Computed values

Task: estimate the ωB97M-V//r2SCAN+rVV10 result for the reaction Al(CH3)2* + F* + Al(CH3)3(g) → Al(CH3)3* + AlF(CH3)2(g) at a top Al atom (originally bonded to 3 F and 3 O) on fluorinated α-Al2O3(0001), with 10.2 F per nm² (in a rebuilt form of the surface, 1.37 nm² cell) (remark: not checked against measurements; a state may be metastable; the starting site has a lower form; the surface has many rebuilt forms, and lower ones may exist).
Answer: ligand-uptake reaction energy 0.08 eV